AM05 predicts that Ba4N2HI in R-3m, #166 (+2.25% strain applied along the [0001] axis) has a computed VBM–CBM gap of 1.30 eV.
Experiment gives ScN (Fm-3m) a = 4.502 Å (rocksalt) and a density of 4.21 g/cm³ (cubic, theoretical (fully dense) density). r2SCAN predicts that rocksalt ScN has a lattice constant a of 4.498 Å, a crystal density of 4.303 g/cm^3, an average distance from each atom to its closest neighbor of 2.249 Å and a mean separation ⟨d⟩ between nitrogen and its 6 closest neighbors of 2.249 Å.